Simulation summary

According to PBEsol, Cu5Ge (Cmmm) has a bulk modulus of 156 GPa.

According to PBEsol, Ga2InNSb2 (Imm2) has a lowest optical phonon at the zone centre (negative if imaginary) of 51.38 cm⁻¹.

At the r2SCAN level, GaAlAsSb (R3m) (remark: doubtful: the gap is so narrow that the bands may be crossed or inverted) shows a calculated smallest direct gap of 0.091 eV.

According to r2SCAN, B3PAsSb (P3m1) (-2.25% biaxial strain in the (0001) plane) has a lowest optical phonon at the zone centre (negative if imaginary) of 107.8 cm⁻¹, a mean lattice thermal conductivity at 300 K of 240.1 W/(m K), a lattice thermal conductivity across the c axis at 300 K of 299.5 W/(m K), a lattice thermal conductivity along the c axis at 300 K of 121.4 W/(m K) and a mean lattice thermal conductivity at 300 K with a single isotope of each element of 286.7 W/(m K).